Relaxed structures from a DFT study of Zn2SnO4 (P4122) with Ge on 6.25% of the Zn sites (1.5×10²¹ cm⁻³); periodic array of neutral dopants, site beside 4 O, at the undoped r2SCAN lattice

They can include metastable forms, forms that only their symmetry keeps from distorting, and reference structures, such as a clean host or a free molecule. Many lattices were held, and may come from another functional.

A doped cell (GeSn8Zn15O32), relaxed in r2SCAN on the undoped crystal's lattice:
{"group": "C2", "cell": {"a": 12.266, "b": 12.266, "c": 10.575, "beta": 125.45}, "sites": [["Ge", "2a", 0, 0.1168, 0], ["O", "4c", 0.1094, 0.8723, 0.7421], ["O", "4c", 0.1105, 0.1267, 0.2253], ["O", "4c", 0.1107, 0.3722, 0.7423], ["O", "4c", 0.114, 0.2313, 0.9934], ["O", "4c", 0.1145, 0.0127, 0.9977], ["O", "4c", 0.1165, 0.6275, 0.2402], ["O", "4c", 0.1166, 0.1269, 0.76], ["O", "4c", 0.1178, 0.261, 0.4921], ["O", "4c", 0.1179, 0.7607, 0.4916], ["O", "4c", 0.1183, 0.628, 0.7601], ["O", "4c", 0.1195, 0.9959, 0.4938], ["O", "4c", 0.1205, 0.4964, 0.4939], ["O", "4c", 0.1222, 0.8745, 0.257], ["O", "4c", 0.1241, 0.3717, 0.2583], ["O", "4c", 0.1245, 0.5015, 0.9926], ["O", "4c", 0.1259, 0.7404, 0.9912], ["Sn", "2b", 0, 0.3852, 0.5], ["Sn", "2b", 0, 0.8828, 0.5], ["Sn", "4c", 0.0081, 0.2513, 0.253], ["Sn", "4c", 0.0091, 0.7499, 0.2503], ["Sn", "4c", 0.2474, 0.6156, 0.0001], ["Zn", "2a", 0, 0.6109, 0], ["Zn", "4c", 0.0118, 0.9994, 0.2552], ["Zn", "4c", 0.0145, 0.5004, 0.2514], ["Zn", "4c", 0.1837, 0.6269, 0.6257], ["Zn", "4c", 0.1862, 0.1267, 0.6264], ["Zn", "4c", 0.1882, 0.8727, 0.1273], ["Zn", "4c", 0.1896, 0.3725, 0.128], ["Zn", "4c", 0.2496, 0.8873, 0.4995]]}

A doped cell (GeSn8Zn15O32), relaxed in r2SCAN on the undoped crystal's lattice:
{"group": "C2", "cell": {"a": 12.266, "b": 12.266, "c": 10.575, "beta": 125.45}, "sites": [["Ge", "2a", 0, 0.1044, 0], ["O", "4c", 0.107, 0.8723, 0.7401], ["O", "4c", 0.1088, 0.3728, 0.7386], ["O", "4c", 0.1165, 0.2622, 0.4906], ["O", "4c", 0.1166, 0.7609, 0.49], ["O", "4c", 0.118, 0.6274, 0.2452], ["O", "4c", 0.1183, 0.1271, 0.7586], ["O", "4c", 0.1183, 0.4955, 0.4915], ["O", "4c", 0.1189, 0.7383, 0.9903], ["O", "4c", 0.1193, 0.6297, 0.7606], ["O", "4c", 0.1209, 0.1251, 0.2583], ["O", "4c", 0.1213, 0.9932, 0.4989], ["O", "4c", 0.1228, 0.3716, 0.2546], ["O", "4c", 0.1235, 0.8739, 0.2569], ["O", "4c", 0.1243, 0.5062, 0.9934], ["O", "4c", 0.1251, 0.0034, 0.9953], ["O", "4c", 0.1378, 0.2491, 0.9861], ["Sn", "2b", 0, 0.3843, 0.5], ["Sn", "2b", 0, 0.8811, 0.5], ["Sn", "4c", 0.0072, 0.2507, 0.2501], ["Sn", "4c", 0.0095, 0.7503, 0.2499], ["Sn", "4c", 0.248, 0.6192, 0.001], ["Zn", "2a", 0, 0.6132, 0], ["Zn", "4c", 0.0127, 0.5, 0.2494], ["Zn", "4c", 0.0128, 0.9999, 0.259], ["Zn", "4c", 0.1827, 0.6266, 0.6221], ["Zn", "4c", 0.1853, 0.1274, 0.6231], ["Zn", "4c", 0.1915, 0.3756, 0.1263], ["Zn", "4c", 0.1919, 0.8693, 0.1282], ["Zn", "4c", 0.249, 0.3873, 0.4988]]}

A doped cell (1 Ge, 32 O, 8 Sn and 15 Zn atoms), relaxed in r2SCAN on the undoped crystal's lattice:
56
Lattice="6.133 6.133 0 -6.133 6.133 0 0 6.133 8.6148" pbc="T T T"
O -1.527 6.177 0.016
Zn 0.01 7.512 0.003
O -1.577 2.921 0.077
O 4.554 6.194 0.052
O -1.556 9.072 0.063
Zn 1.558 4.565 1.074
Zn 1.552 10.726 1.083
O -2.799 7.643 1.998
Sn -1.462 3.073 2.144
Zn -1.341 6.124 2.131
O -0.025 7.703 2.094
O 3.193 7.709 2.063
O 6.012 7.657 2.085
Sn -1.409 9.195 2.138
Zn -1.443 12.236 2.139
O -2.939 4.559 2.245
O -0.063 4.551 2.204
O -2.935 10.669 2.248
O -0.063 10.709 2.211
Ge -4.596 7.674 3.232
Zn 1.566 7.704 3.232
O -1.599 9.332 4.219
O 4.556 9.327 4.217
Zn -0.005 4.801 4.327
O -1.582 6.071 4.26
Zn -0.028 10.825 4.321
Sn 3.075 10.805 4.321
Sn -3.069 10.863 4.33
O -1.554 12.206 4.253
O 1.572 6.116 4.372
O 1.573 9.33 4.401
O 1.528 12.149 4.374
O -4.623 9.48 4.472
Zn -1.572 7.691 5.39
Zn -1.544 13.821 5.383
O -3.195 10.717 6.407
O 0.06 10.694 6.411
O 2.92 10.693 6.386
Zn 1.375 6.149 6.461
O 0.049 7.708 6.517
O 2.932 7.715 6.523
Sn 1.431 9.201 6.473
O -6.091 10.744 6.45
Zn 1.364 12.267 6.479
O 0.068 13.849 6.514
O 2.905 13.861 6.539
Sn 1.416 15.381 6.511
Zn -1.549 10.694 7.534
Zn 4.559 10.717 7.546
O 1.592 9.042 8.541
Zn -0.007 7.501 8.592
O -4.557 12.337 8.566
O 1.568 12.318 8.562
Sn -3.025 13.684 8.57
Sn 3.061 13.699 8.607
O 1.578 15.201 8.558
